Simulation summary

The initial uptake of trimethylindium after the inhibitor aniline (100 Pa; a layer with a one-molecule gap in each cell wherever it stays) on bare Mo(110) versus amorphous SiO2 with 4.1 OH per nm² (precursor at 10 Pa) was studied in transition-state theory on optB88-vdW//r2SCAN+rVV10 (no better than guessing on published processes) (remark: r2SCAN+rVV10 missed its lab check on sticking probabilities; first steps on ideal surfaces, not a film's selectivity; one patch of a glass that a learned potential made; the slab has a lower form; this approach missed its lab check on selectivity; uptake on Mo(110) may be too high), where its log10 uptake rate on Mo(110) minus log10 uptake rate on SiO2 at 150 °C equals 0.0, its log10 uptake rate on Mo(110) minus log10 uptake rate on SiO2 at 250 °C equals 0.0 and its log10 uptake rate on Mo(110) minus log10 uptake rate on SiO2 at 350 °C equals 0.2.